Task: estimate the revPBE+D3 result for C15 LaRu2.
Answer: net magnetic moment 0.00 μB per atom

Task: estimate the PBEsol result for NbFeSb half-Heusler.
Answer: net magnetic moment 0.00 μB per atom

Task: estimate the r2SCAN+rVV10 result for Gd4GaSbS9 (Aea2) (remark: in its own antiferromagnetic order).
Answer: net magnetic moment 0.00 μB per atom

Q: What does OFR2 give for Cr23C6 (Fm-3m)?
A: The net magnetic moment is 0.00 μB per atom.